Sn2GeS5Se, sheet
functional: revPBE
remark: doubtful: it includes the strain energy of another functional's geometry
alloy formation energy referenced to the corresponding Sn3S5Se and Ge3S5Se sheets: 10.27 meV per atom